DFT results

We ran SevenNet-0 (machine-learned potential) on Al2NP [P3m1] and found that its elastic constant C44 is 40.37 GPa, its Poisson's ratio ν_H in the Hill approximation is 0.329, its Vickers hardness (empirical model) is 5.257 GPa, its v_L (polycrystal) is 7.037 km s⁻¹, its transverse acoustic velocity v_T in polycrystalline form is 3.554 km s⁻¹ and its elastic Debye temperature θ_D is 482.1 K. When ordered Hf0.25Zr0.75O2 [I-42m] is calculated with DFT (PBEsol), the cell parameter a is 5.056 angstrom, the cell length c is 10.32 angstrom, the D_calc is 7.306 g cm⁻³ and the average distance from each atom to its closest neighbor is 2.066 angstrom. When ordered Zn0.5Hg0.5Te [R3m] is calculated with LDA+U, the volume is 30.2 A^3/atom. When Fe2CoPt2Ru3 [Pmm2] is calculated with DFT (PBE), the average DOS within approximately ±0.2 eV of the Fermi level is 1.166 states/eV per atom, the spin polarization near E_F is 3.61 % and the maximum site-projected spin moment is 2.692 μB.